r2SCAN+rVV10 shifted to the HSE06 gap run on Fr2AsBr5 (I4mm) finished: refractive index at 589 nm (across c) = 2.13, refractive index at 589 nm (along c) = 1.87
r2SCAN+rVV10 shifted to the HSE06 gap run on SnCa2SrS4 (P2/m) finished: refractive index at 589 nm (at 5° from a) = 2.63, refractive index at 589 nm (along b) = 2.65, refractive index at 589 nm (nearly perpendicular to the ab plane) = 2.67
r2SCAN+rVV10 shifted to the HSE06 gap run on SbSe2 (Cm) finished: refractive index at 589 nm (at 17° from a) = 4.23, refractive index at 589 nm (along b) = 4.62, refractive index at 589 nm (at 29° from c) = 5.09
r2SCAN shifted to the HSE06 gap run on Sc2WO6 (P321) finished: refractive index at 589 nm (across c) = 2.25, refractive index at 589 nm (along c) = 2.21
r2SCAN+rVV10 shifted to the HSE06 gap run on PuScNa2Se4 (P2/m) finished: refractive index at 589 nm (nearly perpendicular to the ab plane) = 2.47, refractive index at 589 nm (along b) = 2.94, refractive index at 589 nm (at 7° from a) = 3.19
r2SCAN+rVV10 shifted to the HSE06 gap run on Re2O4Cl5 (P-1) finished: refractive index at 589 nm (at 48° from a) = 2.05, refractive index at 589 nm (at 40° from b) = 2.20, refractive index at 589 nm (at 50° from c) = 2.28
r2SCAN shifted to the HSE06 gap run on Ca2MgWO6 (C2/m) finished: refractive index at 589 nm (along b) = 2.09, refractive index at 589 nm (along c) = 2.10, refractive index at 589 nm (perpendicular to the bc plane) = 2.11
r2SCAN shifted to the HSE06 gap run on VHgAgO4 (C2) finished: refractive index at 589 nm (at 3° from a) = 2.23, refractive index at 589 nm (along b) = 2.26, refractive index at 589 nm (nearly perpendicular to the ab plane) = 2.39